When orthorhombic Sc3Te in Cmcm, no. 63 is calculated with r²SCAN, the formation energy is -0.7 eV per atom.